Simulation summary

| compound | system | theory | remark | result |
|---|---|---|---|---|
| p(2×2)-reconstructed clean Si(100) with buckled dimers | one impact of a neutral 12 eV H atom, target at 0 K, bombarded at normal incidence, line of incidence 1.79 Å from Si in the surface plane and 0.84 Å from Si 1.4 Å beneath it, depth zero at the highest host atom, negative on the vacuum side | r2SCAN molecular dynamics | the slab is thin for this impact; one trajectory, not a mean | depth z of the projectile 0.2 fs into the simulation -2.51 Å; depth z of the projectile 1.5 fs into the simulation -1.88 Å; depth z of the projectile 2.8 fs into the simulation -1.25 Å; depth z of the projectile 4 fs into the simulation -0.62 Å; depth z of the projectile 5.3 fs into the simulation 0.01 Å; depth z of the projectile 6.6 fs into the simulation 0.63 Å |
| clean (110)-oriented tungsten surface | one impact of a neutral 50 eV Ar atom, θ = 30°, impact parameters 0.55 Å to the topmost W and 0.63 Å to W at 2.1 Å below the top, T = 0 K, depth z positive into the slab from the highest host atom, z < 0 above it | r2SCAN molecular dynamics | one trajectory, not a mean | depth z of the projectile 24.4 fs into the simulation -1.23 Å; depth z of the projectile 30.1 fs into the simulation -1.38 Å; depth z of the projectile 41.4 fs into the simulation -2.20 Å; depth z of the projectile 52.2 fs into the simulation -3.06 Å; depth z of the projectile 57.7 fs into the simulation -3.49 Å; depth z of the projectile 68.5 fs into the simulation -4.36 Å |
| bare Mo(110) | one impact of a neutral 75 eV Ar atom, incident along the normal, on a line that passes 0.87 Å from Mo at the top and 0.84 Å from Mo 2.1 Å below the top, slab at 0 K, depths below the host's highest atom, negative above it | r2SCAN molecular dynamics | one trajectory, not a mean | depth z of the projectile 23.5 fs into the simulation -0.45 Å; depth z of the projectile 41 fs into the simulation 0.33 Å; depth z of the projectile 99.6 fs into the simulation 0.06 Å; depth z of the projectile 159.3 fs into the simulation -1.85 Å; depth z of the projectile 197.3 fs into the simulation -3.12 Å |
| Cl-terminated Si0.5Ge0.5(100)-(2×1) (one Cl per dimer atom) | one impact of a neutral 25 eV Kr atom, θ_i = 0°, b = 0.53 Å from Cl at +2.0 Å and 1.22 Å from Ge at 0 Å relative to the top, T_slab = 0 K, depth positive below the host's top atom and negative above | r2SCAN molecular dynamics | one trajectory, not a mean | depth z of the projectile 1.3 fs into the simulation -5.79 Å; depth z of the projectile 9.8 fs into the simulation -5.14 Å; depth z of the projectile 18.5 fs into the simulation -4.49 Å; depth z of the projectile 27.5 fs into the simulation -3.85 Å; depth z of the projectile 33.7 fs into the simulation -3.47 Å; depth z of the projectile 41.1 fs into the simulation -3.15 Å |
| 1L-WSe2 | one impact of a neutral 5 eV H atom, 0° incidence, targeted 0.1 Å from the highest W, straight-line path 1.84 Å from one top-layer Se atom and 1.87 Å from another, 0 K slab, z positive into the surface from the host's highest atom | r2SCAN molecular dynamics | one trajectory, not a mean | depth z of the projectile 0.3 fs into the simulation -2.56 Å; depth z of the projectile 2.3 fs into the simulation -1.93 Å; depth z of the projectile 4.3 fs into the simulation -1.30 Å; depth z of the projectile 6.4 fs into the simulation -0.67 Å; depth z of the projectile 8.6 fs into the simulation -0.04 Å; depth z of the projectile 11.4 fs into the simulation 0.52 Å |